rhombohedral Mn$_{3}$CrHf$_{2}$ (space group R$\bar{3}$m, rhombohedral) / r2SCAN meta-GGA / minimum Cr–Mn interatomic distance 2.50 Å / minimum Hf–Mn interatomic distance 2.91 Å
RbMnP3O9 (space group Pnma) / r2SCAN+U / rubidium 4p occupation number per atom 6.0 / Rb 4p-band center vs. VBM (occupied states) -9.49 eV / manganese 3d occupation number per atom 5.1 / Mn 3d-band center vs. VBM (occupied states) -1.49 eV / phosphorus 3p occupation number per atom 1.1 / P 3p-band center vs. VBM (occupied states) -6.91 eV